O loss from adsorbed HCOOH to give CHOH* and O* on Mo(110) after preadsorption of 2.3 C5H5 per nm², supercell area of 1.75 nm²
functional: harmonic transition-state theory on optB88-vdW//rev-vdW-DF2
remark: the same calculation in rev-vdW-DF2 missed its lab check on clean surfaces' barriers; the barrier may be too high, as the path starts above the reactants' lowest state
log10(k1/s⁻¹), forward step, T = 200 °C: 8.2

*Mo(NH2)Cl5 + *H → *Mo(NH2)Cl4 + *HCl over Mo/N-terminated β-phase Mo2N(001)
functional: harmonic transition-state theory on RPBE//rev-vdW-DF2
remark: a much lower path may exist; only an estimate, as no saddle converged
lg(kf/s⁻¹) at 200 °C, site-normalised, unit coverages: -1.9
lg(kf/s⁻¹) at 300 °C, site-normalised, unit coverages: 0.6
lg(kf/s⁻¹) at 400 °C, site-normalised, unit coverages: 2.3
log10 of the backward rate constant in site⁻¹ s⁻¹ at 300 °C and unit coverages: -7.3

Ir(acac)(CO)2* → Ir(CO)2* + acac* on Ir(111) with 11.2 Al per nm² preadsorbed, 1.61 nm² cell, acac: acetylacetonate
functional: harmonic transition-state theory on r2SCAN+rVV10//rev-vdW-DF2
remark: the same calculation in rev-vdW-DF2 missed its lab check on clean surfaces' barriers; the surface itself rearranges; a bond is so stretched that an adsorbate may be little more than its pieces; the layer rearranges into a higher form than its reference, and a lower one may exist; it may split as it lands; the search may have missed a lower arrangement of the layer; no saddle was found on the path; may be too fast, as any rise to the separated fragments isn't counted
log10(k1/s⁻¹), forward step, T = 200 °C: 11.9
log10(k1/s⁻¹), forward step, T = 300 °C: 12.3
log10(k1/s⁻¹), forward step, T = 400 °C: 12.5

the reaction Ta(CH3)2(NH)Cl* → Ta(CH3)(NH)Cl* + CH3* on N-terminated ε-TaN(10-11)
functional: harmonic transition-state theory on RPBE//rev-vdW-DF2
log10(k1/s⁻¹), forward step, T = 200 °C: 7.1
log10(k1/s⁻¹), forward step, T = 300 °C: 8.3
log10(k1/s⁻¹), forward step, T = 400 °C: 9.1
log10 of the backward rate constant in site⁻¹ s⁻¹ at 300 °C and unit coverages: 1.7

reaction MoH2Cp2* → MoHCp2* + H* on Si-terminated tetragonal MoSi2(112) precovered with 3.0 (Cp) per nm², supercell area of 1.65 nm²
functional: harmonic transition-state theory on rev-vdW-DF2
remark: this method missed its lab check on clean surfaces' barriers; the search may have missed a lower arrangement of the layer; may be too fast, as any rise to the separated fragments isn't counted
log10(k1/s⁻¹), forward step, T = 200 °C: 6.0
log10(k1/s⁻¹), forward step, T = 300 °C: 7.2
log10(k1/s⁻¹), forward step, T = 400 °C: 8.1

the reaction CH3C* → CH2C* + H* on Ni/Si-terminated NiSi(010) (axes b < a < c)
functional: harmonic transition-state theory on RPBE//rev-vdW-DF2
log10(k1/s⁻¹), forward step, T = 200 °C: 5.9
log10(k1/s⁻¹), forward step, T = 300 °C: 7.0
log10(k1/s⁻¹), forward step, T = 400 °C: 7.8
log10 of the backward rate constant in site⁻¹ s⁻¹ at 300 °C and unit coverages: 6.4

dissociation of adsorbed BH2OC(CH3)(CHC(CH3)(O)) into acac* and BH2* on Ru(0001), acac: acetylacetonate
functional: harmonic transition-state theory on RPBE//rev-vdW-DF2
remark: a lower, chelated state may have been missed
log10(k1/s⁻¹), forward step, T = 200 °C: 2.7
log10(k1/s⁻¹), forward step, T = 300 °C: 4.6
log10(k1/s⁻¹), forward step, T = 400 °C: 5.9

reaction Cu(P(CH3)3)(acac)* → Cu(CH3C(O)CHC(CH2)O)(P(CH3)3)* + H* on Al/Cu-terminated θ-CuAl2(101), acac: acetylacetonate
functional: harmonic transition-state theory on rev-vdW-DF2
remark: this method missed its lab check on barriers; only an estimate, as no saddle converged
log10(k1/s⁻¹), forward step, T = 200 °C: 5.4
log10(k1/s⁻¹), forward step, T = 300 °C: 6.6
log10(k1/s⁻¹), forward step, T = 400 °C: 7.5
log10 of the backward rate constant in site⁻¹ s⁻¹ at 300 °C and unit coverages: 5.2
log10 of the fraction of gas-phase collisions with the surface that lead to reaction at 300 °C: 0.0

reaction AlCpCl* → AlCl* + (Cp)* on Al/Ru-terminated RuAl(110)
functional: harmonic transition-state theory on r2SCAN+rVV10//rev-vdW-DF2
remark: the same calculation in rev-vdW-DF2 missed its lab check on barriers; an adsorbate's ring lies on the surface, and has nearly left its metal; the slab's lower magnetic state isn't used
log10(k1/s⁻¹), forward step, T = 200 °C: 11.4
log10(k1/s⁻¹), forward step, T = 300 °C: 11.8
log10(k1/s⁻¹), forward step, T = 400 °C: 12.0

the reaction Rh(Me-amd)(CO)2* → Rh(Me-amd)(CO)* + CO* on Rh(111) precovered with 10.2 H per nm², 1.57 nm² cell, Me-amd: N,N'-dimethylacetamidinate
functional: harmonic transition-state theory on optB88-vdW//rev-vdW-DF2
remark: the same calculation in rev-vdW-DF2 missed its lab check on clean surfaces' barriers; a ligand is bound by another atom than usual; may be too fast, as any rise to the separated fragments isn't counted
log10(k1/s⁻¹), forward step, T = 200 °C: 12.0
log10(k1/s⁻¹), forward step, T = 300 °C: 12.1
log10(k1/s⁻¹), forward step, T = 400 °C: 12.2

reaction Co(CH2CHCH2)(CO)3* → Co(CH2CHCH)(CO)3* + H* on Si-terminated CoSi2(111) precovered with 2.7 N(CH3)2 per nm², supercell area of 1.49 nm²
functional: harmonic transition-state theory on r2SCAN+rVV10//rev-vdW-DF2
remark: the same calculation in rev-vdW-DF2 missed its lab check on clean surfaces' barriers; may be too fast, as any rise to the separated fragments isn't counted
log10(k1/s⁻¹), forward step, T = 200 °C: 11.1
log10(k1/s⁻¹), forward step, T = 300 °C: 11.2
log10(k1/s⁻¹), forward step, T = 400 °C: 11.3

reaction Al(CH3CH(CH2)CH3)(EtCp)* → Al(CH3CH(CH2)CH3)* + (EtCp)* on Al-terminated Ni2Al3(10-11)
functional: harmonic transition-state theory on r2SCAN+rVV10//rev-vdW-DF2
remark: the same calculation in rev-vdW-DF2 missed its lab check on barriers; an adsorbate's ring lies on the surface, and has nearly left its metal; no saddle, as the path falls straight to the products
log10(k1/s⁻¹), forward step, T = 200 °C: 11.2
log10(k1/s⁻¹), forward step, T = 300 °C: 11.6
log10(k1/s⁻¹), forward step, T = 400 °C: 11.8